First-principles data

## Mn at the Mo(110)/TiN(111) coincidence interface with Ti-terminated TiN, one solute atom per 0.98 nm², matched at 14:13 surface cells, rotated by 0.8°, TiN strained by 0.2% and -2.7%
r²SCAN results
remark: not checked against measurements; an idealized interface, with no sites tried inside the TiN
ΔE$_{seg}$^s, bulk Mo substitutional site → Mo fracture surface (negative if segregation is favored): -0.65 eV

## S at the bcc Mo Σ11 (332)[1$\bar{1}$0] symmetric tilt boundary, one solute atom per 0.93 nm²
r²SCAN results
remark: not checked against measurements
surface binding energy of the solute relative to a substitutional site in bulk Mo, negative for binding, at the most stable site on either fracture surface: -4.51 eV

## Nb at the coincidence interface of Mo(110) with Ta-terminated WC-type TaN(0001), one solute atom per 1.05 nm², matched at 15:14 surface cells, rotated by 0.4°, TaN strained by 1.4% and -0.7%
r²SCAN results
remark: not checked against measurements; an idealized interface, with no sites tried inside the TaN; the host has moments that may be an artifact
ΔE$_{seg}$^s, bulk Mo substitutional site → Mo fracture surface (negative if segregation is favored): -0.20 eV

## copper at the coincidence boundary joining the (110) planes of molybdenum and body-centred cubic tantalum, one solute atom per 0.63 nm², matched at 9:8 surface cells, rotated by 19.5°, Ta strained by 1.1% and 1.1%
r²SCAN results
remark: not checked against measurements; an idealized interface, with no sites tried inside the Ta; an atom of the conductor has entered the other material
ΔE$_{seg}$^s, bulk Mo substitutional site → Mo fracture surface (negative if segregation is favored): -1.79 eV

## Mg at the coincidence interface of Mo(110) with β-Si3N4(0001), one solute atom per 1.05 nm², matched at 15:2 surface cells, rotated by 19.5°, Si3N4 strained by 3.6% and 1.5%
r²SCAN results
remark: not checked against measurements; an idealized interface, with no sites tried inside the Si3N4; the fracture surfaces are metastable; includes a transfer of charge that parted faces wouldn't have
ΔE$_{seg}$ (free surface) for a solute moving from a bulk Mo substitutional site onto the Si$_3$N$_4$ fracture surface, negative if bound: -2.83 eV

## Si at the coincidence interface of Mo(110) with Si-terminated 3C-SiC(111), one solute atom per 0.84 nm², matched at 6:5 surface cells, rotated by 19.5°, SiC strained by 2.3% and 0.2%
r²SCAN results
remark: not checked against measurements; an idealized interface, with no sites tried inside the SiC; includes a transfer of charge that parted faces wouldn't have
ΔE$_{seg}$ (free surface) for a solute moving from a bulk Mo substitutional site onto the SiC fracture surface, negative if bound: -0.38 eV

## Si impurity at the coincidence interface of (110)-oriented Mo and (0001)-oriented Ru, one solute atom per 1.05 nm², matched at 15:16 surface cells, rotated by 24.7°, Ru strained by 3% and 0.9%
r²SCAN results
remark: not checked against measurements; an idealized interface, with no sites tried inside the Ru
E$_{seg}$^FS (solute on the Ru fracture surface vs. substitutional in bulk Mo, negative if bound): -0.66 eV